DFT results

SevenNet-l3i5 (machine-learned potential) predicts that CrMoN2 in P-3m1 (P-3m1 order with 25% unlike pairs) (remark: doubtful: the cells may differ in a second way, such as a distortion that only some of them made, so their differences needn't come from the stated change) has an energy relative to the Cc order of 30.42 meV/atom.
PBEsol gives MgZn3O4 in Pm an energy relative to the Cc order of 0.036 meV/atom.
AM05 predicts that Ga2AlSb3 in Cm (Cm order) (remark: doubtful: it includes the strain energy of another functional's geometry) has an energy relative to the Cc order of -0.288 meV/atom.